{"compound": "HgCdZn", "space_group": "P3m1", "method": "r²SCAN+rVV10", "formation energy per atom [eV atom⁻¹]": 0.09}